With WC, we obtain for trigonal yttrium scandate (YScO₃) (P3m1) a ΔEf of -3.57 eV/atom.